Calculated properties

According to DFT-HSE06, Zr2Pt2GaSb in I-42d (at 1 GPa) has a ΔV/V of -0.655 %.